Ag migration by the vacancy mechanism in TiSi2 (space group Cmcm) (on Ti's site, paired with a vacancy of Ti, axes a < c < b) was studied in optB86b-vdW on r²SCAN geometries (remark: the same calculation in r2SCAN missed its lab check; an upper bound), where its diffusion activation energy at constant vacancy concentration equals 3.84 eV.

Vacancy-mediated Ga diffusion in Nb₂N (niobium subnitride) (space group P3̄1m) (substitutional on the Nb site, paired with V_Nb) was studied in optB86b-vdW on r²SCAN geometries (remark: the same calculation in r2SCAN missed its lab check), where its diffusion activation energy at constant vacancy concentration equals 2.71 eV.

Vacancy-mediated Na diffusion in NbN (niobium(III) nitride) (space group P6̄m2) (substitutional on the Nb site, paired with V_Nb) was studied in PBEsol on r²SCAN geometries (remark: the same calculation in r2SCAN missed its lab check; a structure wasn't relaxed in its final electronic state), where its diffusion activation energy at constant vacancy concentration equals 2.00 eV.

Within PBEsol on r²SCAN geometries, vacancy-mediated Ga diffusion in NbC (columbium carbide) (space group Fm3̄m) (substitutional on the C site, paired with V_C) (remark: the same calculation in r2SCAN missed its lab check; the ideal crystal is unstable in this method) is found to have a diffusion activation energy at constant vacancy concentration of 2.84 eV.

Within optB86b-vdW on r²SCAN geometries, vacancy-mediated K diffusion in RhAl (rhodium aluminide) (space group Pm3̄m) (substitutional on the Al site, paired with V_Al) (remark: the same calculation in r2SCAN missed its lab check; an upper bound) is found to have a diffusion activation energy at constant vacancy concentration of 1.86 eV.

Vacancy-mediated Pd diffusion in MoP (molybdenum monophosphide) (space group P6̄m2) (substitutional on the P site, paired with V_P) was studied in DFT (r2SCAN) (remark: this method missed its lab check), where its diffusion activation energy at constant vacancy concentration equals 1.68 eV.

Hf migration by the vacancy mechanism in ScAl (space group Pm-3m) (on Sc's site, paired with a vacancy of Sc) was studied in RPBE on r²SCAN geometries (remark: the same calculation in r2SCAN missed its lab check; the whole cell distorts, so it may depend on the cell's size), where its diffusion activation energy at constant vacancy concentration equals 1.43 eV.

Within PBEsol on r²SCAN geometries, vacancy-mediated Mn diffusion in OsAl (space group Pm3̄m) (substitutional on the Al site, paired with V_Al) (remark: the same calculation in r2SCAN missed its lab check) is found to have a diffusion activation energy at constant vacancy concentration of 4.84 eV.